Computed values

Calculations on BaLa3Pr2Ni6 (P2_1/m, #11) with DFT (r2SCAN) (remark: 4f levels left out) yield a calculated band-gap energy of 0.00 eV. Calculations on W6Mo2ReGa (P4/nmm, #129) with DFT (r2SCAN) yield a ρ_calc of 16.50 g/cm3, a decomposition energy ΔEd (compound minus competing phases) of 55 meV/atom, an E_coh of 6.95 eV/atom and a total DOS at the Fermi energy of 0.47 per eV per atom. Calculations on AlSb with 10^18.5 germanium dopant atoms per cubic centimetre, synthesized at 900 °C with the anion share set to 0 with HSE (33% exact exchange) with PBEsol spin-orbit shift yield an acceptor ionization energy of 0.0319 eV. Calculations on ZnB2O4 (R-3, #148) with DFT (r2SCAN) yield an average volume per atom of 8.4 A^3/atom. Calculations on ScO(OH) (Cmc21) with DFT (r2SCAN) yield an optical permittivity ε_opt of 3.48. Calculations on Rb2Si5O11 (C2) with r2SCAN+rVV10 yield a calculated band-gap energy of 4.93 eV. With r2SCAN+rVV10, we obtain for CsNi2P2 (I4/mmm) a ρ_calc of 5.06 g/cm3, an E_coh of 4.12 eV/atom and a total DOS at the Fermi energy of 0.43 per eV per atom. With PBEsol, we obtain for Si: the Si(001) surface with 1 Al and 3 H added, structure dc3948 an E_rel (start = 0) of 0.05 eV. Calculations on Mg4Ga3B6 (R-3m, #166) with DFT (r2SCAN) yield a net spin moment of 0.00 μ_B/atom. Calculations on Sr2La7In3N3(010) (Cmmm, #65) with DFT (PBE) yield an E_surf of 0.67 J/m2. With optB86b-vdW, we obtain for CsAs4O6I (P6/mmm, #191) an E_form of -1.39 eV/atom. With HSE06+D3, we obtain for Zn2ScO2N (R3m) a calculated band-gap energy of 2.76 eV. Calculations on Na3FeO4 (Fmm2) with r2SCAN+U yield a ρ_calc of 3.14 g/cm3. With DFT (r2SCAN), we obtain for Rb2Zn2O3 (P2_1/c, #14) a net spin moment of 0.00 μ_B/atom. With DFT (r2SCAN), we obtain for Y3Zr7Pt6 (P-62m, #189) a ρ_calc of 10.32 g/cm3, a decomposition energy ΔEd (compound minus competing phases) of 62 meV/atom, an E_coh of 6.33 eV/atom and a total DOS at the Fermi energy of 1.08 per eV per atom. Calculations on CaThGe3 (P-4m2, #115) with DFT (r2SCAN) yield a calculated band-gap energy of 0.00 eV.